Computed values

rhombohedral In₃AlP₂As₂ [R3m], with the lattice vectors of Ga₃AlP₂As₂ | TPSS | mh* (harmonic average over directions) 0.223 m_e
trigonal GaAl₂P₃ [P3m1] | PBE+D3(BJ) | mh* (harmonic average over directions) 0.291 m_e
tetragonal Cs₂PbSnCl₆ [P4/m], [110] axis strained uniaxially by -3% | DFT-PBEsol | mh* (harmonic average over directions) 0.177 m_e | strain energy Es 4.100 meV/atom | σ_uniaxial (tensile > 0) -1.138 GPa
tetragonal HfTiO₄ [I4̄m2], +1% isotropic strain within the (110) plane | SCAN (remark: doubtful) | mh* (harmonic average over directions) 2.622 m_e
monoclinic GeSiN₂O [Cm], [010] axis strained uniaxially by +1.5% | DFT-PBE (remark: doubtful) | mh* (harmonic average over directions) 2.551 m_e
orthorhombic BVO₄ [Cmmm] | PBEsol+U (remark: doubtful: the gap is so narrow that the bands may be inverted) | mh* (harmonic average over directions) 2.790 m_e
tetragonal LaBiAl₂O₆ [I4̄2m], [100] axis strained uniaxially by +0.75% | DFT-r2SCAN (remark: doubtful) | mh* (harmonic average over directions) 1.328 m_e
monoclinic GaScAlInN₄ [Cm] | DFT (LDA) | mh* (harmonic average over directions) 0.594 m_e
PbZrO2Se [P4mm] | DFT (LDA) | mh* (harmonic average over directions) 0.520 m_e
orthorhombic Sn₃GeO₈ [Pmmm], -1.5% isotropic strain within the (001) plane | DFT-PBEsol | mh* (harmonic average over directions) 1.526 m_e | half-trace of the in-plane stress tensor (compression negative) -9.025 GPa
tetragonal ZnSnO₂ [P4mm] | PBEsol+D3 | mh* (harmonic average over directions) 0.946 m_e
α-NaS, +2.4% isotropic strain within the (0001) plane | DFT-PBE | mh* (harmonic average over directions) 1.119 m_e | strain energy Es 4.559 meV/atom | half-trace of the in-plane stress tensor (compression negative) 1.487 GPa
SnCl4 [P2/c], +0.8% biaxial strain in the (001) plane | PBE+D3(BJ) (remark: doubtful) | mh* (harmonic average over directions) 2.301 m_e
trigonal La₂O₂Se [P3̄m1] | DFT (LDA) | mh* (harmonic average over directions) 0.961 m_e
cubic NaBaZrBiO₆ [F4̄3m], +0.5% isotropic strain within the (001) plane | DFT-PBEsol (remark: doubtful) | mh* (harmonic average over directions) 1.452 m_e
ZnBi2GeO6 [R3], on the lattice of ZnBi2SnO6 | DFT-r2SCAN | mh* (harmonic average over directions) 2.140 m_e
trigonal Sc₂Ge₂Te₅ [P3̄m1], +1% isotropic strain within the (0001) plane | DFT (LDA) | mh* (harmonic average over directions) 0.697 m_e
orthorhombic KScHf₂O₆ [Amm2] | PBE+U | mh* (harmonic average over directions) 1.753 m_e
monoclinic Ga₃AlAs₄ [Cm], [001] axis strained uniaxially by +1.5% | DFT-PBE | mh* (harmonic average over directions) 0.118 m_e
cubic TiO₂ [Fd3̄m], -1.5% isotropic strain within the (110) plane | GLLB-SC (remark: doubtful) | mh* (harmonic average over directions) 1.873 m_e; vs lab value: unstrained TiO2 (anatase, I41/amd): hole mass 0.8 m_e
orthorhombic CaAl₂HfO₆ [Imm2] | GLLB-SC | mh* (harmonic average over directions) 1.401 m_e
tetragonal BaSrHf₂O₆ [P4/mmm], [110] axis strained uniaxially by +1% | RPBE (remark: doubtful) | mh* (harmonic average over directions) 1.312 m_e
monoclinic SnGeSi₁₀ [Cm], -3% equibiaxial strain in (100), other strain components zero | DFT-PBE | mh* (harmonic average over directions) 0.211 m_e | strain energy Es 27.31 meV/atom | half-trace of the in-plane stress tensor (compression negative) -7.044 GPa
tetragonal W₃MoO₁₂ [I4mm], 6 GPa | DFT-PBEsol (remark: doubtful) | mh* (harmonic average over directions) 1.604 m_e
rhombohedral ScYO₃ [R3c] | mBJ (remark: doubtful) | mh* (harmonic average over directions) 4.308 m_e
cubic ZrOS | r²SCAN+rVV10 | mh* (harmonic average over directions) 0.645 m_e
orthorhombic Si₂N₂O [Cmc2₁], [001] axis strained uniaxially by +1% | MS2 | mh* (harmonic average over directions) 2.328 m_e
rhombohedral ScInN₂ [R3̄m], [11̄00] axis strained uniaxially by +4.5% | DFT-PBE | mh* (harmonic average over directions) 0.424 m_e | strain energy Es 20.07 meV/atom | σ_uniaxial (tensile > 0) 11.19 GPa
cubic perovskite CsPbI₃ | DFT-PBEsol | mh* (harmonic average over directions) 0.109 m_e
W2Mo2S7Se [Pm], -2% uniaxial strain along [010] | PBE+D3(BJ) | mh* (harmonic average over directions) 0.758 m_e | strain energy Es 5.416 meV/atom | σ_uniaxial (tensile > 0) -4.867 GPa
ilmenite-type MgTiO₃ | DFT (LDA) (remark: doubtful) | mh* (harmonic average over directions) 2.168 m_e
Ga2AlP3 [P3m1] | PBEsol+D3(BJ) | mh* (harmonic average over directions) 0.246 m_e